Computed values

crystal	symmetry	case	theory	mean atomic volume [A^3/atom]
CsYSe2	P-3m1	-	PET-OMAD-S+D3(BJ) (machine-learned potential)	30.1
WMo2Se2Te4	P-6m2, hexagonal	biaxially strained by -1.5% in the (0001) plane	rVV10	24.8